Simulation summary

PET-OMAD-S (machine-learned potential) predicts that monoclinic BiSc₄SbS₂ in C2/c, #15 has a bulk elastic modulus of 73 GPa. vdW-DF3-opt2 predicts that a neutral In self-interstitial in trigonal Bi₄InSe₇ in P-3m1, #164 (calculated in a cell of 36 atoms) has an electronic density of states near the Fermi level (within about 0.4 eV) of 0.264 states/eV per atom. DFT-HSE06 gives a neutral Pd vacancy in Y2Pd2Ga3 in C2/m (28-atom cell) an electronic density of states near the Fermi level (within about 0.4 eV) of 0.452 states/eV per atom. DFT-r2SCAN gives the (001) surface of Ni2Cu in I41/amd (15.7 Å film) a net magnetization of 0.4 μB per atom. DFT-PBEsol predicts that cubic Cr₄Nb₅Ta₇ in P-43m, #215 has a cell volume per atom of 16 Å³ per atom. DFT-r2SCAN predicts that a neutral Sc vacancy in Y5ScAl4 in P4/mmm (40-atom cell, from the pure elements) has a defect formation energy of 1.6 eV. DFT-r2SCAN predicts that trigonal Hf₃S₄Te₂ in P-3m1, #164 has an electronic density of states near the Fermi level (within about 0.4 eV) of 0.192 states/eV per atom. MACE-MPA-0 (machine-learned potential) predicts that the (100) surface of YPd3Au4 in I4/mmm (4.1 Å film) has an E_surf of 1.0 J m⁻². PET-OMat-S (machine-learned potential) gives InFe3Ir4O14 in R-3m (remark: not the ground state) a bulk elastic modulus of 60 GPa. DFT-HSE06 predicts that a neutral N monovacancy (next to 2 Mo and 4 Ti) in tetragonal Mo₂Ti₂N₃ in I4/mmm, #139 (calculated in a cell of 35 atoms) has an electronic density of states near the Fermi level (within about 0.4 eV) of 0.312 states/eV per atom. mBEEF predicts that the trigonal AlCoIr₂ (11-20) surface in P3m1, #156 (d_slab = 8.1 Å) has a net magnetization of 0.4 μB per atom. rev-vdW-DF2 gives the rhombohedral Pd₆La₂P (0001) surface in R-3m, #166 (d_slab = 5.7 Å) (remark: doubtful: it includes the strain energy of another functional's geometry) an E_surf of 1.2 J m⁻². DFT-PBEsol gives the orthorhombic InAuSr (010) surface in Pnma, #62 (d_slab = 9.5 Å) an E_surf of 0.8 J m⁻². MACE-MPA-0 (machine-learned potential) gives orthorhombic Pd₂Ru₆Cr in Immm, #71 a cell volume per atom of 14 Å³ per atom. N12 gives hexagonal Nb₃AsTe₃ in P6₃/m, #176 an electronic density of states near the Fermi level (within about 0.4 eV) of 0.473 states/eV per atom. SOGGA gives the (110) surface of TaW2Mo in Fm-3m (4.5 Å film) a computed E_gap of 0.0 eV.